Crystal, Symmetry, System, Functional, Remark, Result
4H-silicon carbide, #186, "complex formed by F at an interstitial site and a Be-on-Si substitution, 4H polytype, charge -1, C1 symmetry, local vibrational mode: the 3rd highest of 5, in a phonon gap", r²SCAN, "its lab check passed, but had no case like this", ¹²C→¹³C isotope shift of the harmonic frequency for one C atom 1.80 Å from the defect's Be -5.7 cm⁻¹
bixbyite scandia, -, "Pb-on-Sc substitution, Wyckoff 8a site, 6-fold coordinated by O, mean neighbour distance 2.12 Å", r²SCAN with HSE06 band edges, this method missed its lab check on levels, "ZPL energy for electron capture by the 0 charge state 3.02 eV; Franck–Condon shift for electron capture at charge 0 0.99 eV; average phonon energy for electron capture in charge state 0 65 meV; Huang–Rhys factor S (lower bound, electron capture, q = 0) 15.3; classical activation energy for non-radiative electron capture by a centre of charge 0 1.04 eV; full width at half maximum of the emission band at room temperature for electron capture at charge 0 0.65 eV"